At the r2SCAN meta-GGA level, a (110)-oriented Co3FeGa4 surface in P4/mmm shows a surface energy of 1.59 J/m². According to r2SCAN meta-GGA, a (10-2)-oriented MoO6Sr2Zn surface in P21/c has a surface energy of 1.03 J/m². According to r2SCAN+rVV10, a (100)-oriented Cu2In2S5Zn surface in Cm (remark: may be polar) has a surface energy of 0.84 J/m². At the r2SCAN meta-GGA level, a (001)-oriented Mn2O8Te3 surface in C2/c shows a surface energy of 0.39 J/m². According to r2SCAN meta-GGA, a (11-1)-oriented CaO11Ti5 surface in P21/c has a surface energy of 0.98 J/m². According to r2SCAN meta-GGA, the (111) surface of Zr2Ta3Ge4 in Pnma has a surface energy of 1.83 J/m². At the r2SCAN meta-GGA level, a (10-14)-oriented Al2As2Mg surface in R-3m shows a surface energy of 0.56 J/m². According to r2SCAN meta-GGA, the (103) surface of Sc3SiS2 in Immm has a surface energy of 0.74 J/m². According to r2SCAN+rVV10, the (113) surface of MgPtIn in Pnma has a surface energy of 1.31 J/m². According to r2SCAN meta-GGA, the (120) surface of Ca5LaGeSbN2 in Pmmm has a surface energy of 1.09 J/m². At the r2SCAN meta-GGA level, a (001)-oriented PbPd5Sb surface in P4/mmm shows a surface energy of 1.14 J/m². According to r2SCAN meta-GGA, the (110) surface of Sr24Hf6O35Se in P1 has a surface energy of 0.94 J/m².